{"compound": "BaMo₂WSe₃", "space_group": "P2₁/m", "method": "PET-MAD-S 1.6 (machine-learned potential)", "heat of formation [eV per atom]": -0.92}